A Zn atom (bonded to 4 O at 1.88 to 2.38 Å) in amorphous In-Zn oxide (In:Zn = 5:1) (defect-free, quenched sample 1) was studied in r²SCAN with semicore states (remark: such values missed their lab check; a learned potential made the glass), where its quadrupole coupling C_Q of ⁶⁷Zn equals 41.5 MHz.